- amorphous Si3N4 film surface with NH2 and NH site densities of 4.3 and 4.3 nm⁻², respectively, reaction N-H* + HfCp(NMe2)3 → N-Hf(C5H5)(NMe2)2* + HNMe2 (HfCp(NMe2)3 = (cyclopentadienyl)tris(dimethylamido)hafnium) at a full inhibitor layer of benzotriazole (bound by benzotriazole + NH2* → C6H4N3* + NH3; 3.4 per nm²), less one molecule per cell,, 1.16 nm² cell: HSE06-D3(BJ)//r2SCAN+rVV10 (remark: not checked against measurements; its edge-sharing tetrahedra may be unusually reactive; one patch of a glass that a learned potential made; the slab has a lower form) transition-state energy (relative to the separated reactants) 0.59 eV, activation barrier (from the adsorbed state) 1.60 eV, shift of the transition-state energy by the inhibitor (inhibited less uninhibited surface, each at its best site) 1.19 eV, reaction energy (from the separated reactants to the adsorbed products) 0.48 eV, reaction energy (from the separated reactants to the separated products) 0.19 eV
- amorphous Al2O3 with 7.2 OH/nm², reaction AlMe3 → AlMe2* + Me* (AlMe3 = trimethylaluminium), 1.11 nm² cell: r2SCAN+rVV10 (remark: this method missed its lab check on barriers; one patch of a glass that a learned potential made; other bonds change too; the slab has a lower form) transition-state energy (relative to the separated reactants) -1.30 eV
- amorphous HfO2 with 6.7 OH per nm², reaction [C2H5O]* + Ru(EtCp)2 → EtCp* + [C2H5O]Ru(EtCp) (Ru(EtCp)2 = bis(ethylcyclopentadienyl)ruthenium) at a full inhibitor layer of ethanol (bound by EtOH + OH* → C2H5O* + H2O; 5.9 per nm²), less one molecule per cell,, 1.19 nm² cell: HSE06-D3(BJ)//r2SCAN+rVV10 (remark: not checked against measurements; from a constrained structure, not a true saddle; one patch of a glass that a learned potential made) transition-state energy (relative to the separated reactants) 4.78 eV, activation barrier (from the adsorbed state) 5.76 eV
- bare Ru(0001), reaction Ru(C6H6)(chd) → C12H13Ru* + H* (by C-H scission; Ru(C6H6)(chd) = (benzene)(1,3-cyclohexadiene)ruthenium) at a full inhibitor layer of bis(dimethylamino)dimethylsilane (bound by SiMe2(NMe2)2 → SiC6H17N2* + ½ H2; 1.9 per nm²), less one molecule per cell,, 1.57 nm² cell: rev-vdW-DF2//r2SCAN+rVV10 (remark: not checked against measurements; a higher saddle may lie on the way) transition-state energy (relative to the separated reactants) -1.43 eV, activation barrier (from the adsorbed state) 0.20 eV, shift of the transition-state energy by the inhibitor (inhibited less uninhibited surface, each at its best site) 1.19 eV
- W(110) (clean surface), reaction Zr(NMe2)4 → Zr(NMe2)3* + NMe2* (Zr(NMe2)4 = tetrakis(dimethylamido)zirconium) at a full inhibitor layer of butanethiol (bound by BuSH → C4H9* + S* + ½ H2; 2.7 per nm²), 1.48 nm² cell: rev-vdW-DF2//r2SCAN+rVV10 (remark: not checked against measurements; from a constrained structure, not a true saddle; the inhibitors move aside, over an unknown barrier; the top may be a constrained point on the way into the layer) transition-state energy (relative to the separated reactants) 0.45 eV, activation barrier (from the adsorbed state) 0.96 eV, shift of the transition-state energy by the inhibitor (inhibited less uninhibited surface, each at its best site) 3.61 eV
- Cu(111) (clean surface), reaction [C5H4N]* + Hf(OtBu)4 → OtBu* + [C5H4N]Hf(OtBu)3* (Hf(OtBu)4 = tetrakis(tert-butoxo)hafnium) at a full inhibitor layer of pyridine (bound by pyridine → C5H4N* + ½ H2; 4.7 per nm²), 1.48 nm² cell: r2SCAN+rVV10 (remark: not checked against measurements; a surface atom is drawn up, over an unknown barrier; from a constrained structure, not a true saddle) transition-state energy (relative to the separated reactants) 3.84 eV, activation barrier (from the adsorbed state) 4.72 eV
- methylated amorphous SiO2 as a model for SiOCH, with 2.8 Si–CH3 nm⁻² and 1.4 OH nm⁻², reaction AcOH → OAc* + H* (by O-H scission, opening one of the surface's Si-O bonds; AcOH = acetic acid), 1.45 nm² cell: r2SCAN+rVV10 (remark: this method missed its lab check on barriers; one patch of a glass that a learned potential made; the slab may have a lower form) transition-state energy (relative to the separated reactants) 0.70 eV
- bare Mo(110), reaction SiH2(NEt2)2 → C8H21N2Si* + H* (by C-H scission; SiH2(NEt2)2 = bis(diethylamino)silane) at a full inhibitor layer of butanethiol (bound by BuSH → C4H9S* + ½ H2; 5.9 per nm²), less one molecule per cell,, 1.54 nm² cell: rev-vdW-DF2//r2SCAN+rVV10 (remark: not checked against measurements; an unconfirmed saddle) transition-state energy (relative to the separated reactants) 1.27 eV, activation barrier (from the adsorbed state) 1.76 eV, shift of the transition-state energy by the inhibitor (inhibited less uninhibited surface, each at its best site) 3.84 eV
- bare TiN(100), reaction Hf(NMe2)4 → C8H23HfN4* + H* (by C-H scission, on the surface's metal atoms; Hf(NMe2)4 = tetrakis(dimethylamido)hafnium) at a full inhibitor layer of 3-hexyne (bound by hexyne → C6H9* + ½ H2; 2.8 per nm²), 1.78 nm² cell: rev-vdW-DF2//r2SCAN+rVV10 (remark: not checked against measurements; from a constrained structure, not a true saddle) transition-state energy (relative to the separated reactants) 1.03 eV, shift of the transition-state energy by the inhibitor (inhibited less uninhibited surface, each at its best site) 2.53 eV
- Cu2O(100) with 5.6 bridging OH per nm² (a model of copper's native oxide), reaction [C4H9O3P]H* + Ru(EtCp)2 → [C4H9O3P]Ru(EtCp)* + EtCpH (Ru(EtCp)2 = bis(ethylcyclopentadienyl)ruthenium) at a full inhibitor layer of butylphosphonic acid (bound by BuPO3H2 + OH* → PC4H10O3* + H2O; 5.6 per nm²), less one molecule per cell,, 1.43 nm² cell: HSE06-D3(BJ)//r2SCAN+rVV10 (remark: not checked against measurements; from a constrained structure, not a true saddle; the reference layer relaxed to a lower form) transition-state energy (relative to the separated reactants) 4.80 eV, activation barrier (from the adsorbed state) 5.51 eV
- non-crystalline As2Se3, reaction As-As + H2O → As-OH + H-As of one molecule with one As-As bond, at one 2.48 Å bond picked as typical, with the attacked As bonded to 2 Se and 1 As, and the leaving As to 2 Se and 1 As at angles of 87° and 88° to the bond: r2SCAN on r2SCAN+rVV10 geometries (remark: barely checked against measurements; a learned potential made the glass; other bonds change too; probably about 0.2 eV too low, to judge by coupled cluster on molecules) transition-state energy (relative to the free gas and the empty glass) 1.94 eV, activation barrier (from the molecule's lowest state beside the bond) 2.21 eV
- bare C54-TiSi2(001), reaction [C6H6N]* + HfCl4 → Cl* + [C6H6N]HfCl3 at a full inhibitor layer of aniline (bound by aniline → C6H6N* + H*; 4.5 per nm²), less one molecule per cell,, 1.57 nm² cell: r2SCAN+rVV10 (remark: not checked against measurements; from a constrained structure, not a true saddle; the products lie above the transition state; the slab has a lower form) transition-state energy (relative to the separated reactants) -0.29 eV
- Co(0001) (clean surface), reaction [C2H5O]* + MoO2Cl2 → Cl* + [C2H5O]MoO2Cl* at a full inhibitor layer of ethanol (bound by EtOH → C2H5O* + ½ H2; 5.4 per nm²), less one molecule per cell,, 1.47 nm² cell: optB88-vdW//r2SCAN+rVV10 (remark: not checked against measurements; a lower path may exist; the reference layer relaxed to a lower form; the top may be a constrained point on the way into the layer) transition-state energy (relative to the separated reactants) -0.44 eV
- amorphous Al2SiO5, reaction Si-O + H2O → Si-OH + H-O of one molecule with one Si-O bond, at one 1.61 Å bond picked for a low transition state, with the attacked Si bonded to 4 O, and the leaving O to 1 Si and 1 Al at an angle of 122° to the bond: r2SCAN on r2SCAN+rVV10 geometries (remark: barely checked against measurements; a learned potential made the glass; other bonds change too; probably about 0.2 eV too low, to judge by coupled cluster on molecules; the search is unsure in glasses with a metal; the attacked bond doesn't fully break) transition-state energy (relative to the free gas and the empty glass) -0.21 eV
- model Ru native oxide: disordered RuO2 overlayer on Ru(0001), 3.8 OH per nm², reaction O-H* + MoOF4 → O-MoOF3* + HF, 1.57 nm² cell: r2SCAN+rVV10 (remark: this method missed its lab check on barriers; one patch of a glass that a learned potential made) transition-state energy (relative to the separated reactants) -1.09 eV
- organosilicate glass (SiCOH) with one methyl group to each Si (modelled as Si22C22O33H66), reaction Si-CH3 + NH3 → Si-NH2 + CH4 of one molecule with one Si-CH3 bond, lowest found in a search over such bonds: PBE0-D3(BJ) on r2SCAN+rVV10 geometries (remark: barely checked against measurements; the glass is a bond-switching model; probably about 0.2 eV too low, to judge by coupled cluster on molecules; the molecule may have easier ways to react) transition-state energy (relative to the free gas and the empty glass) 1.73 eV
- wurtzite CoO(0001) with 5.7 bridging OH per nm² (a model of cobalt's native oxide), reaction MoCl5 → MoCl4* + Cl* at a full inhibitor layer of acetylacetone (enol) (bound by Hacac + OH* → C5H7O2* + H2O; 2.8 per nm²), 1.40 nm² cell: HSE06-D3(BJ)//r2SCAN+rVV10 (remark: not checked against measurements; a higher saddle may lie on the way; from a constrained structure, not a true saddle; its electronic state is in doubt) transition-state energy (relative to the separated reactants) -2.24 eV, activation barrier (from the adsorbed state) 1.44 eV, shift of the transition-state energy by the inhibitor (inhibited less uninhibited surface, each at its best site) 1.99 eV
- OSG (SiCOH) with one methyl group per three Si atoms (modeled as Si30C10O55H30), reaction Si-CH3 + NH3 → Si-NH2 + CH4 of one molecule with one Si-CH3 bond, at one 1.83 Å bond picked as typical, with the attacked Si bonded to 3 O and 1 C, and the leaving C to 3 H and 1 Si at angles of 109°, 111° and 112° to the bond: r2SCAN+rVV10 (remark: barely checked against measurements; the glass is a bond-switching model; probably about 0.2 eV too low, to judge by coupled cluster on molecules) transition-state energy (relative to the free gas and the empty glass) 2.18 eV, activation barrier (from the molecule's lowest state beside the bond) 2.58 eV
- amorphous TiO2 with 4.1 OH/nm², reaction O-H* + MoCl5 → O-MoCl4* + HCl, 1.46 nm² cell: r2SCAN+rVV10 (remark: this method missed its lab check on barriers; one patch of a glass that a learned potential made) transition-state energy (relative to the separated reactants) -0.98 eV
- amorphous Y2Si2O7, reaction Si-O + H2O → Si-OH + H-O of one molecule with one Si-O bond, at one 1.66 Å bond picked as typical, with the attacked Si bonded to 4 O, and the leaving O to 1 Si and 2 Y at angles of 99° and 126° to the bond: rev-vdW-DF2 on r2SCAN+rVV10 geometries (remark: barely checked against measurements; a learned potential made the glass; other bonds change too; probably about 0.2 eV too low, to judge by coupled cluster on molecules; the search is unsure in glasses with a metal; a higher saddle may lie on the way) transition-state energy (relative to the free gas and the empty glass) 1.29 eV
- BPSG with an atomic ratio B:P:Si = 3:2:14 (modeled as Si28B6P4O75), reaction P-O + H2O → P-OH + H-O of one molecule with one P-O bond, at one 1.57 Å bond picked for a low transition state, with the attacked P bonded to 4 O, and the leaving O to 1 P and 1 Si at an angle of 128° to the bond: r2SCAN on r2SCAN+rVV10 geometries (remark: barely checked against measurements; the glass is a bond-switching model; probably about 0.2 eV too low, to judge by coupled cluster on molecules; the highest of 2 saddles; the H passes by way of another atom; a higher saddle may lie on the way) transition-state energy (relative to the free gas and the empty glass) 0.97 eV, activation barrier (from the molecule's lowest state beside the bond) 1.33 eV